DFT results

Within DFT-PBEsol, PdSn3 (space group Pmmn, #59) is found to have a heat of formation of -0.25 eV per atom.
AuAg2Sn4 (space group C2/m) was studied in GAM (remark: doubtful: it includes the strain energy of another functional's geometry), where its heat of formation equals 0.11 eV per atom.
Within MACE-MPA-0+D3(BJ) (machine-learned potential), Cd2Mg3S6Zn (space group P3m1, #156) is found to have a heat of formation of -1.11 eV per atom.
Within LAK, FeO6RuTi2 (space group Cm, #8) (remark: doubtful: it includes the strain energy of another functional's geometry) is found to have a heat of formation of -2.28 eV per atom.
BaO6PbZr2 (space group Amm2, #38) was studied in SCAN, where its heat of formation equals -3.21 eV per atom.
Within DFT (r2SCAN), Ag4CuAuTa2Te8 (space group I-4m2) is found to have a heat of formation of -0.29 eV per atom.
Ta4Ru2NiPdSn4 (space group I-4) was studied in MACE-MPA-0 (machine-learned potential), where its heat of formation equals -0.14 eV per atom.
Au3Ga2Ni3 (space group Pmmm, #47) was studied in DFT (LDA) (remark: doubtful: it includes the strain energy of another functional's geometry), where its heat of formation equals -0.20 eV per atom.
Sc4Ru3Pd (space group I4/mmm) was studied in hybrid DFT (HSE06) (remark: doubtful: it includes the strain energy of another functional's geometry), where its heat of formation equals -0.86 eV per atom.
CInNbTa (space group P-3m1, #164) was studied in hybrid DFT (HSE06), where its heat of formation equals -0.55 eV per atom.
Within DFT (LDA), Hg2InRbTe4 (space group I222, #23) is found to have a heat of formation of -0.37 eV per atom.
IrMnZn4 (space group C2/m, #12) was studied in DFT (r2SCAN), where its heat of formation equals -0.24 eV per atom.
AsGa5InSb5 (space group P3m1, #156) was studied in DFT (r2SCAN), where its heat of formation equals -0.26 eV per atom.
Within MACE-MPA-0 (machine-learned potential), Na2GaI3 (space group C2/m) (C2/m order) is found to have a heat of formation of -1.09 eV per atom.
Within DFT (LDA), Co3Mn (space group P-6m2, #187) (remark: doubtful) is found to have a heat of formation of -0.02 eV per atom.
Within DFT-PBEsol, Ag5Cu3 (space group I4mm, #107) is found to have a heat of formation of 0.07 eV per atom.